Calculated properties

[DFT-r2SCAN] cubic In1 P1 (F-43m), Ti substituting for In at the P core of a 30° Shockley partial, Burgers vector 1/6⟨112⟩, line along ⟨110⟩, glide plane (111), core structure: glide set, with its core atoms paired along the line, one defect per 16.7 Å of line: distance from Ti to its nearest atom (at the core, charge 0) = 2.47 Å, Löwdin charge of Ti (at the core, charge 0) = 0.95 e, Hirshfeld moment of Ti (at the core, charge 0) = 0.89 μB, distance of its best site from the core's centre (charge 0) = 2.4 Å, excess Voronoi volume of its best site in the clean core (charge 0) = 9.2 %